triclinic SbClF₈ (#2) | HSE06 | calculated direct band gap 5.43 eV | calculated Eg (with SOC) 5.43 eV | calculated direct band gap with SOC 5.43 eV
monoclinic ordered Sn₀.₅Ge₀.₅S (#6) | r2SCAN+rVV10 shifted to the HSE06 gap | index of refraction at 3° to the a-axis for a wavelength of 589 nm 3.76 | refractive index n for 589 nm light polarised almost normal to the a–b plane 4.22 | b-axis refractive index at 589 nm 4.85
rhombohedral Fe₇Pt₆ (#166) | r2SCAN (remark: metallic, and in good metals electrons carry most of the heat) | K/μ 3.46 | longitudinal sound velocity 4.46 km s⁻¹ | transverse speed of sound 2.04 km s⁻¹ | average elastic wave velocity vm 2.30 km s⁻¹ | θD 287 K | κph,min 0.84 W/mK
trigonal Ti₉In₃C₂ (#164) | r2SCAN | E_form -0.50 eV per atom
triclinic Na₂Cr₂O₇ (#2) | r2SCAN | distance to the convex hull 0.0 meV per atom | cohesion energy 4.59 eV per atom | ρ_calc 2.78 g/cc; vs experiment: cohesive energy 4730.6 kJ/mol (enthalpy of atomisation at 298 K), density 2.52 g/cm³ (286 K)
orthorhombic LaAgAl (#44) | r2SCAN | G 27.1 GPa | Young's modulus E 71.0 GPa | ν 0.31 | ρ_calc 6.26 g/cc | bulk modulus −V(∂P/∂V) 62.2 GPa | universal anisotropy factor AU 0.52
orthorhombic La₂AuGaSe₅ (#36) | r2SCAN + SOC | r2SCAN+SOC band gap 0.65 eV
tetragonal Ba₂ZrSe₄ (#139) | r2SCAN+rVV10 | calculated VBM–CBM gap 0.56 eV
SrAu2Zn2In (P-3m1) | r2SCAN | volume-specific absorption cross-section σ_abs/V of a small sphere in H₂O (400–700 nm) 14 μm²/μm³ | volume-specific absorption cross-section σ_abs/V of a small sphere in H₂O (700–1350 nm) 3.2 μm²/μm³
orthorhombic SrTe₂F₁₁ (#72) | r2SCAN | electron effective mass along the b axis 9.8 m_0 | electron effective mass along the a axis 19 m_0
GaSeS (P1) | r2SCAN + SOC | valence-band spin splitting 16 meV | valence-band linear Rashba/Dresselhaus spin-splitting coefficient 0.08 eV Å | spin-splitting energy ΔE (CB) 25 meV
orthorhombic PbHfS₃ (#62) | HSE06 | calculated VBM–CBM gap 2.16 eV
monoclinic C₁₃H₁₀Br₂N₂ (#15) | r2SCAN+rVV10 shifted to the HSE06 gap | n(589 nm) at 5° from c 1.69 | b-axis refractive index at 589 nm 1.80 | refractive index nearly perpendicular to (100) at a wavelength of 589 nm 2.07
monoclinic Ta₂MoS₆ (#12) | r2SCAN+rVV10 | EFG tensor eigenvalue Vzz for Ta -14.5 ×10²¹ V/m² | asymmetry parameter of the electric field gradient at Ta 0.30 | magnitude of CQ(Ta) 1113 MHz | position of the highest-frequency peak in the tantalum NQR spectrum 236 MHz | EFG tensor eigenvalue Vzz for Mo -10.4 ×10²¹ V/m² | asymmetry parameter of the electric field gradient at Mo 0.22
NbMn4Pt15 (P4/mmm) | r2SCAN | plasma energy ħω_p 3.79 eV | r.m.s. Fermi speed 3.56 ×10⁵ m/s | resistivity–mean free path product (ρλ) 14.1 ×10⁻¹⁶ Ω m² | minimum unscreened plasma frequency 3.20 eV | plasma frequency along the direction where it is highest 4.06 eV | figure of merit ρλ along the optimal transport axis 12.6 ×10⁻¹⁶ Ω m²
NaMnAs (P4/nmm) | r2SCAN shifted to the HSE06 gap | calculated absorption onset relative to the band gap 0.22 eV | direct absorption edge (α = 10 μm⁻¹) 2.29 eV | optical absorption coefficient for vertical transitions at a wavelength of 589 nm 7.6 per μm | ideal solar cell efficiency for a 0.5 μm thick absorber with direct absorption only 22.1 %
monoclinic C₁₆H₁₉FO (#4) | r2SCAN+rVV10 | electron effective mass along the a axis 5.0 m_0 | electron effective mass along the b axis 5.2 m_0
orthorhombic Sr₂PdPtGa₄ (#38) | r2SCAN | E_form -0.73 eV per atom
orthorhombic BaNiF₅ (#19) | r2SCAN+U | electron band mass 27.00 m_0
rhombohedral ScTiO₃ (#148) | r2SCAN+U | bulk modulus B 195 GPa
tetragonal RaAg₂O₄ (#88) | r2SCAN | E(VB) − E(VB−1) 0.00 eV
SrN2 (P42/mnm) | HSE06 | calculated VBM–CBM gap 1.31 eV
Ba3Sr2Bi3 (P63/mcm) | r2SCAN+rVV10 | K/μ 1.48 | longitudinal sound velocity 2.97 km s⁻¹ | transverse speed of sound 1.77 km s⁻¹ | average elastic wave velocity vm 1.96 km s⁻¹ | θD 168 K | κph,min 0.30 W/mK
tetragonal Sc₂AgZn₂ (#127) | r2SCAN | EFG tensor eigenvalue Vzz for Sc -2.64 ×10²¹ V/m² | asymmetry parameter of the electric field gradient at Sc 0.81 | magnitude of CQ(Sc) 14.0 MHz | position of the highest-frequency peak in the scandium NQR spectrum 2.80 MHz | EFG tensor eigenvalue Vzz for Ag 12.1 ×10²¹ V/m² | asymmetry parameter of the electric field gradient at Ag 0.00
orthorhombic LaYPd₂ (#38) | r2SCAN | 5d-projected electron count per La site in the occupied bands 2.2 | lanthanum 5d band centre (filled states only, Fermi level at zero) -2.30 eV | 4f-projected electron count per La site in the occupied bands 0.2 | lanthanum 4f band centre (filled states only, Fermi level at zero) -2.31 eV | 4d-projected electron count per Y site in the occupied bands 1.8 | yttrium 4d band centre (filled states only, Fermi level at zero) -2.09 eV
tetragonal Sr₂AgAu₄Ga₃ (#115) | r2SCAN | product of resistivity and electron mean free path along the least favourable axis 22.0 ×10⁻¹⁶ Ω m²
Cu3CdCl8 (C2/m) | HSE06 | calculated VBM–CBM gap 2.26 eV
γ-TiH (P42/mmc) | r2SCAN | product of resistivity and electron mean free path along the least favourable axis 24.2 ×10⁻¹⁶ Ω m²
tetragonal InTe (#83) | r2SCAN+rVV10 | product of resistivity and electron mean free path along the least favourable axis 345 ×10⁻¹⁶ Ω m²
tetragonal MgTi₂MnIr₂Ga₂ (#115) | r2SCAN | 4s-projected electron count per Ga site in the occupied bands 1.2 | gallium 4s band centre (filled states only, Fermi level at zero) -7.97 eV | 4p-projected electron count per Ga site in the occupied bands 2.9 | gallium 4p band centre (filled states only, Fermi level at zero) -3.85 eV
rhombohedral BaSrSbI (#160) | r2SCAN+rVV10 | in-plane (ab) hole effective mass 2.8 m_0 | hole effective mass along [001] 27 m_0
Sn2TeI2 (R-3m) | r2SCAN+rVV10 | distance to the convex hull 13 meV per atom | cohesion energy 2.88 eV per atom | ρ_calc 5.54 g/cc | formation energy with SOC -0.397 eV per atom